| Crystal | Method | Base-10 logarithm of the hole concentration per cm³ | log10 of the solubility limit in cm⁻³ | Supersaturation expressed as a chemical potential difference [eV] |
|---|---|---|---|---|
| BAs:Be ([Be] = 10^18.75 cm⁻³, growth temperature 900 °C, anion share 0.1) | HSE (25% exact exchange, 33% in cubic BN) defect energies in mass action | 18.75 | 19.07 | -0.149 |